r2SCAN gives an O atom (bonded to 1 In, 1 Ga and 1 Zn; 2.48 Å from the defect) at an O vacancy holding two H (charge +2; as one H on metal and a hydroxyl; the missing O was bonded to 2 In, 1 Ga and 1 Zn; nearest metals Zn at 2.0 Å, Ga at 2.1 Å, In at 2.6 Å, In at 2.7 Å and Ga at 3.3 Å) in low-density amorphous structure of InGaZnO4 at 4.75 grams per cubic centimetre (remark: such values missed their lab check; a learned potential made the glass; the sign means little, as η is near 1) a ¹⁷O quadrupolar coupling constant C_Q of 4.55 MHz and a quadrupolar asymmetry parameter ηQ of 0.92.

r2SCAN gives an O atom (bonded to 1 In and 2 Ga at 1.82 to 2.21 Å) in amorphous indium gallium zinc oxide with an atomic ratio of In:Ga:Zn = 2:1:1 (quenched sample no. 1, free of defects) (remark: such values missed their lab check; a learned potential made the glass) a ¹⁷O quadrupolar coupling constant C_Q of 5.10 MHz and a quadrupolar asymmetry parameter ηQ of 0.59.

LAK on r²SCAN geometries predicts that an O atom (bonded to 1 In and 4 Zn; 2.87 Å from the defect) at interstitial H (charge +1; as a hydroxyl; nearest metals Zn at 2.4 Å, Zn at 2.4 Å, Zn at 2.4 Å, Zn at 2.5 Å and Zn at 2.5 Å) in non-crystalline In-Zn oxide of metal composition In:Zn = 1:5 (remark: such values missed their lab check; a learned potential made the glass) has a ¹⁷O quadrupolar coupling constant C_Q of -2.05 MHz.

LAK on r²SCAN geometries gives an O atom (bonded to 3 In and 1 Zn; 2.75 Å from the defect) at an O vacancy holding one H (charge -1; as H on metal; the missing O was bonded to 3 In and 1 Zn; nearest metals In at 1.7 Å, Zn at 2.1 Å, In at 2.5 Å, In at 2.6 Å and In at 3.4 Å) in amorphous indium gallium zinc oxide with an atomic ratio of In:Ga:Zn = 5:1:3 (remark: such values missed their lab check; a learned potential made the glass; it may ionize in a larger cell; metals trap two of the electrons, and in HSE06 such forms are almost never as stable as charge +1; the sign means little, as η is near 1) a ¹⁷O quadrupolar coupling constant C_Q of -2.43 MHz.

LAK on r²SCAN geometries gives an O atom (bonded to 1 In, 1 Ga and 1 Zn; 3.58 Å from the defect) at an O vacancy (charge +2; the missing O was bonded to 1 In, 1 Ga and 1 Zn; nearest metals Ga at 1.9 Å, In at 2.1 Å, Zn at 2.3 Å, Zn at 3.2 Å and Zn at 3.3 Å) in amorphous indium gallium zinc oxide with an atomic ratio of In:Ga:Zn = 1:1:4 (remark: such values missed their lab check; a learned potential made the glass; includes a lasting rearrangement of the glass; the sign means little, as η is near 1) a ¹⁷O quadrupolar coupling constant C_Q of -2.75 MHz.

r2SCAN predicts that an O atom (bonded to 3 In and 1 Zn; 3.27 Å from the defect) at an O vacancy (charge +2; the missing O was bonded to 4 In; nearest metals In at 2.3 Å, In at 2.3 Å, In at 2.6 Å, In at 2.6 Å and In at 3.3 Å) in amorphous indium gallium zinc oxide with an atomic ratio of In:Ga:Zn = 4:2:3 (remark: such values missed their lab check; a learned potential made the glass) has a ¹⁷O quadrupolar coupling constant C_Q of -2.76 MHz and a quadrupolar asymmetry parameter ηQ of 0.87.

LAK on r²SCAN geometries predicts that an O atom (bonded to 1 In and 2 Ga; 3.84 Å from the defect) at an O vacancy holding two H (charge +2; as one H on metal and a hydroxyl; the missing O was bonded to 1 In and 2 Ga; nearest metals Ga at 1.6 Å, In at 2.1 Å, Ga at 2.7 Å, Ga at 3.0 Å and In at 3.2 Å) in non-crystalline In-Ga oxide of metal composition In:Ga = 1:1 (remark: such values missed their lab check; a learned potential made the glass) has a ¹⁷O quadrupolar coupling constant C_Q of 4.36 MHz.

HSE06 on r²SCAN geometries gives an O atom (bonded to 3 In; 3.16 Å from the defect) at an O vacancy (charge 0; the missing O was bonded to 3 In; nearest metals In at 1.9 Å, In at 2.5 Å, In at 2.5 Å, In at 3.1 Å and In at 3.3 Å) in amorphous In-Zn oxide (In:Zn = 5:1) (remark: such values missed their lab check; a learned potential made the glass; it may ionize in a larger cell) a ¹⁷O quadrupolar coupling constant C_Q of 4.24 MHz.

HSE06 on r²SCAN geometries gives an O atom (of a hydroxyl; neighbours Zn at 2.05 Å (which has 4 O), In at 2.15 Å (4 O), Zn at 2.24 Å (5 O); H at 0.974 Å; 0.97 Å from the defect) at interstitial H (charge -1; as a hydroxyl; nearest metals Zn at 2.4 Å, Zn at 2.5 Å, In at 2.5 Å, Zn at 2.5 Å and In at 2.9 Å) in amorphous indium gallium zinc oxide with an atomic ratio of In:Ga:Zn = 5:1:6 (remark: such values missed their lab check; a learned potential made the glass; metals trap two of the electrons, and in HSE06 such forms are almost never as stable as charge +1; includes a lasting rearrangement of the glass; the sign means little, as η is near 1) a ¹⁷O quadrupolar coupling constant C_Q of 6.10 MHz and a quadrupolar asymmetry parameter ηQ of 0.81.

r2SCAN gives an O atom (bonded to 3 Ga at 1.84 to 2.10 Å) in non-crystalline In-Ga oxide of metal composition In:Ga = 1:5 (quenched sample no. 2, free of defects) (remark: such values missed their lab check; a learned potential made the glass) a ¹⁷O quadrupolar coupling constant C_Q of 4.11 MHz and a quadrupolar asymmetry parameter ηQ of 0.47.

r2SCAN gives an O atom (bonded to 3 Ga; 2.85 Å from the defect) at an O vacancy (charge +2; the missing O was bonded to 3 Ga; nearest metals Ga at 2.0 Å, Ga at 2.1 Å, Ga at 2.2 Å, Ga at 2.9 Å and Ga at 3.5 Å) in amorphous In-Ga-Zn oxide (In:Ga:Zn = 1:4:1) (remark: such values missed their lab check; a learned potential made the glass; includes a lasting rearrangement of the glass) a ¹⁷O quadrupolar coupling constant C_Q of 5.32 MHz and a quadrupolar asymmetry parameter ηQ of 0.59.

r2SCAN gives an O atom (bonded to 4 Zn; to 3 Zn without the defect; 3.11 Å from the defect) at an O vacancy holding two H (charge 0; as two H on metals; the missing O was bonded to 1 Ga and 3 Zn; nearest metals Zn at 2.0 Å, Zn at 2.1 Å, Ga at 2.6 Å, Zn at 2.8 Å and Zn at 3.3 Å) in amorphous In-Ga-Zn oxide (In:Ga:Zn = 1:3:6) (remark: such values missed their lab check; a learned potential made the glass) a ¹⁷O quadrupolar coupling constant C_Q of -2.91 MHz and a quadrupolar asymmetry parameter ηQ of 0.86.

r2SCAN gives an O atom (bonded to 3 Ga; 2.66 Å from the defect) at an O vacancy holding two H (charge +2; as one H on metal and a hydroxyl; the missing O was bonded to 3 Ga; nearest metals Ga at 1.6 Å, Ga at 2.0 Å, Ga at 2.3 Å, Zn at 3.1 Å and Ga at 3.2 Å) in non-crystalline Ga-Zn oxide of metal composition Ga:Zn = 2:1 (remark: such values missed their lab check; a learned potential made the glass) a ¹⁷O quadrupolar coupling constant C_Q of 5.95 MHz and a quadrupolar asymmetry parameter ηQ of 0.36.

LAK on r²SCAN geometries gives an O atom (of a hydroxyl; neighbours In at 2.27 Å (which has 4 O), In at 2.32 Å (5 O), In at 2.34 Å (5 O); H at 0.993 Å; 0.99 Å from the defect) at interstitial H (charge -1; as a hydroxyl; nearest metals In at 2.6 Å, In at 2.7 Å, In at 2.8 Å, In at 2.8 Å and In at 3.1 Å) in amorphous In2O3 (remark: such values missed their lab check; a learned potential made the glass; it may ionize in a larger cell; metals trap two of the electrons, and in HSE06 such forms are almost never as stable as charge +1; includes a lasting rearrangement of the glass) a ¹⁷O quadrupolar coupling constant C_Q of -4.26 MHz and a quadrupolar asymmetry parameter ηQ of 0.50.

r2SCAN predicts that an O atom (bonded to 2 In and 1 Ga; 3.72 Å from the defect) at interstitial H (charge -1; as H on metal; nearest metals Zn at 1.7 Å, In at 2.0 Å, Ga at 2.9 Å, Zn at 2.9 Å and Zn at 3.2 Å) in amorphous indium gallium zinc oxide with an atomic ratio of In:Ga:Zn = 3:1:2 (remark: such values missed their lab check; a learned potential made the glass; usually not the lowest form at this charge) has a ¹⁷O quadrupolar coupling constant C_Q of 5.00 MHz and a quadrupolar asymmetry parameter ηQ of 0.45.

LAK on r²SCAN geometries gives an O atom (bonded to 2 In and 2 Zn; 3.42 Å from the defect) at an O vacancy holding one H (charge +1; as H on metal; the missing O was bonded to 2 In and 1 Zn; nearest metals Zn at 1.9 Å, In at 1.9 Å, In at 2.1 Å, Zn at 3.4 Å and Zn at 3.5 Å) in non-crystalline In-Zn oxide of metal composition In:Zn = 1:1 (remark: such values missed their lab check; a learned potential made the glass; the sign means little, as η is near 1) a ¹⁷O quadrupolar coupling constant C_Q of 2.57 MHz.

r2SCAN gives an O atom (bonded to 1 In and 2 Ga; 1.61 Å from the defect) at interstitial H (charge -1; as a hydroxyl; nearest metals Zn at 2.4 Å, Ga at 2.5 Å, Ga at 2.6 Å, In at 2.8 Å and Ga at 2.8 Å) in amorphous indium gallium zinc oxide with an atomic ratio of In:Ga:Zn = 2:1:2 (remark: such values missed their lab check; a learned potential made the glass; the structure isn't a minimum in HSE06; it may ionize in a larger cell; metals trap two of the electrons, and in HSE06 such forms are almost never as stable as charge +1; includes a lasting rearrangement of the glass) a ¹⁷O quadrupolar coupling constant C_Q of -3.56 MHz and a quadrupolar asymmetry parameter ηQ of 0.81.

LAK on r²SCAN geometries predicts that an O atom (bonded to 3 In and 1 Ga; 3.45 Å from the defect) at an O vacancy holding one H (charge -1; as H on metal; the missing O was bonded to 1 Ga and 2 Zn; nearest metals Zn at 1.6 Å, Zn at 1.9 Å, Ga at 2.0 Å, Zn at 2.9 Å and Ga at 3.3 Å) in amorphous indium gallium zinc oxide with an atomic ratio of In:Ga:Zn = 1:1:2 (remark: such values missed their lab check; a learned potential made the glass; it may ionize in a larger cell; metals trap two of the electrons, and in HSE06 such forms are almost never as stable as charge +1) has a ¹⁷O quadrupolar coupling constant C_Q of 2.77 MHz.

r2SCAN gives an O atom (neighbours In at 2.06 Å (which has 5 O), In at 2.11 Å (5 O), In at 2.12 Å (5 O); 2.57 Å from the defect) at an O vacancy holding one H (charge +1; as H on metal; the missing O was bonded to 2 In and 2 Ga; nearest metals Ga at 1.8 Å, Ga at 2.0 Å, In at 2.3 Å, In at 2.4 Å and Ga at 3.4 Å) in amorphous In-Ga-Zn oxide (In:Ga:Zn = 4:1:1) (remark: such values missed their lab check; a learned potential made the glass) a ¹⁷O quadrupolar coupling constant C_Q of 4.67 MHz and a quadrupolar asymmetry parameter ηQ of 0.29.

LAK on r²SCAN geometries predicts that an O atom (bonded to 3 In and 1 Ga; 3.72 Å from the defect) at interstitial H (charge +1; as a hydroxyl; nearest metals In at 2.4 Å, In at 2.8 Å, Zn at 2.8 Å, In at 2.8 Å and In at 2.9 Å) in amorphous indium gallium zinc oxide with an atomic ratio of In:Ga:Zn = 3:1:1 (remark: such values missed their lab check; a learned potential made the glass) has a ¹⁷O quadrupolar coupling constant C_Q of -1.01 MHz.

LAK on r²SCAN geometries gives an O atom (bonded to 1 In, 2 Ga and 1 Zn; 2.56 Å from the defect) at interstitial H (charge +1; as a hydroxyl; nearest metals Ga at 2.3 Å, Ga at 2.3 Å, Zn at 2.4 Å, Zn at 2.5 Å and In at 2.6 Å) in amorphous indium gallium zinc oxide with an atomic ratio of In:Ga:Zn = 2:2:1 (remark: such values missed their lab check; a learned potential made the glass; includes a lasting rearrangement of the glass; the sign means little, as η is near 1) a ¹⁷O quadrupolar coupling constant C_Q of 3.81 MHz.

r²SCAN with semicore states predicts that an O atom (bonded to 3 Ga at 1.82 to 1.87 Å) in amorphous Ga2O3 (defect-free, quenched sample 1) (remark: such values missed their lab check; a learned potential made the glass) has a ¹⁷O quadrupolar coupling constant C_Q of 4.95 MHz.

r²SCAN with semicore states predicts that an O atom (bonded to 3 In and 1 Ga at 1.83 to 2.55 Å) in non-crystalline In-Ga oxide of metal composition In:Ga = 3:1 (quenched sample no. 1, free of defects) (remark: such values missed their lab check; a learned potential made the glass) has a ¹⁷O quadrupolar coupling constant C_Q of 2.09 MHz.

LAK on r²SCAN geometries gives an O atom (bonded to 1 In and 3 Zn at 1.90 to 2.16 Å) in amorphous indium gallium zinc oxide with an atomic ratio of In:Ga:Zn = 2:1:3 (quenched sample no. 2, free of defects) (remark: such values missed their lab check; a learned potential made the glass) a ¹⁷O quadrupolar coupling constant C_Q of 3.10 MHz.